Calculated properties

| Compound | Case | Functional | Remark | Result |
|---|---|---|---|---|
| amorphous In-Ga-Zn-O (In:Ga:Zn = 1:2:1) | O atom (bonded to 3 In; 2.90 Å from the defect) at an O vacancy holding two H (charge +2; as one H on metal and a hydroxyl; the missing O was bonded to 1 In, 2 Ga and 1 Zn; nearest metals Ga at 1.7 Å, Ga at 2.2 Å, In at 2.4 Å, Zn at 2.5 Å and Zn at 3.6 Å) | DFT (r2SCAN) | not checked against measurements; a learned potential made the glass; without the cell's charged background, about 0.2 eV higher per unit of positive charge; with the core hole its sign may differ | initial-state O 1s binding-energy shift (relative to its element's mean in the defect-free film) -0.38 eV; initial-state O 1s binding-energy shift (relative to the same atom without the defect) -0.25 eV |
| Rh on Ir's site in amorphous Ir45Ta55 | mean over sites | DFT (r2SCAN) | this method missed its lab check; a learned potential made the glass; only 2 sites gave a value; sites were chosen for an easy hop of the host's atom | activation energy of the vacancy hop relative to Ir's own (barrier difference less binding) -0.10 eV |
| amorphous In-Ga-Zn-O (In:Ga:Zn = 4:2:3) | In atom (bonded to 5 O; 3.90 Å from the defect) at interstitial H (charge -1; as H on metal; nearest metals In at 1.7 Å, In at 2.4 Å, In at 3.1 Å, Zn at 3.3 Å and Zn at 3.6 Å) | DFT (r2SCAN) | such values missed their lab check, which had only other elements; a learned potential made the glass; usually not the lowest form at this charge | quadrupole coupling C_Q of ¹¹⁵In -215 MHz; field-gradient asymmetry η 0.77 |
| F–Fe pair (neutral atoms, isolated) | lowest-lying state found, measured from the free-atom dissociation limit | scalar-relativistic LDA | not checked against measurements | interaction energy (0.125 Å apart) 11302.2 eV; interaction energy (0.15 Å apart) 8173.2 eV; interaction energy (0.2 Å apart) 4637.0 eV; interaction energy (0.25 Å apart) 2874.1 eV; interaction energy (0.3 Å apart) 1915.3 eV; interaction energy (0.35 Å apart) 1338.8 eV |
| Al2O3 on In3GaZn2O8 (both amorphous) | O atom (bonded to 1 H at 0.97 Å, 1 Al at 1.96 Å and 2 In at 2.19 to 2.46 Å; bonded to the added H; 0.5 Å into the amorphous Al2O3 from the interface) at interstitial H (charge +1; 1.2 Å into the amorphous Al2O3 from the interface) in a stack | PBEsol ΔSCF on HSE06 geometries | atoms' shifts narrowly missed their lab check; one small model of the interface; includes a wider rearrangement of the stack | core-level O 1s binding-energy shift (relative to the same atom without the defect) 1.92 eV; initial-state part of the O 1s shift (relative to the same atom without the defect) 1.26 eV; final-state (screening) part of the O 1s shift (relative to the same atom without the defect) 0.66 eV |
| hydroxylated m-ZrO2(-111) slab carrying 4.5 bridging OH per nm² | reaction Ru(EtCp)(NC4H4) → Ru(NC4H4)* + EtCp* (Ru(EtCp)(NC4H4) = (ethylcyclopentadienyl)(pyrrolyl)ruthenium), 1.33 nm² supercell, gas pressure 10 Pa | transition-state theory on r2SCAN+rVV10 | this method missed its lab check on sticking probabilities; with estimated vibrations | log10 of the prefactor of the reaction from the adsorbed state in s⁻¹ (250 °C) 14.1; log10 of the rate constant of the reaction from the adsorbed state in s⁻¹ (250 °C) -14.2 |
| Li-Al co-doped wurtzite ZnO with 16.7% Li and 16.7% Al on the cation sites | zero stress, one Zn32Li8Al8O48 special quasirandom structure (SQS), single-domain | DFT (PBEsol) | not checked against measurements | elastic constant C11 174 GPa; elastic constant C12 93 GPa; elastic constant C13 82 GPa; elastic constant C33 173 GPa; elastic constant C44 39 GPa |
| the aqueous reaction Br2 + GaCl2(AsH2)(H2O) → AsH2Br + GaBrCl2(H2O) | undissociated molecules at 1 mol/L in pure water, no explicit solvent | ωB97M-V/SMD//B3LYP-D4 | checked against only a few measurements | Gibbs energy of reaction at 25 °C -205.1 kJ/mol; electronic energy of reaction -205.1 kJ/mol |